DFT results

r2SCAN+rVV10 with HSE06 band edges gives P2/c MgWO4(010) on P-3c1 Mg4Ta2O9(0001) a valence band lineup (film measured from the substrate) of -0.49 eV and a conduction band lineup (film measured from the substrate) of -1.56 eV.
r2SCAN+rVV10 predicts that a silver (001) coating on niobium disilicide (11−21) has an ideal work of separation (W_sep) of 2.18 J/m^2, a W_adh (upper limit 2 × metal surface energy) of 2.18 J/m^2, a wetting angle of 47 degrees and an interfacial spacing d of 2.07 Å.
r²SCAN gives ScRu/aluminum nitride (10-10) an interfacial energy σ of 1.03 J/m^2.
r²SCAN predicts that the hafnium oxide–largely disordered Y3Rh interface, interfacial oxygen 2 nm⁻² (remark: a learned potential made the glass; this method failed its lab check) has an eWF of 3.331 eV.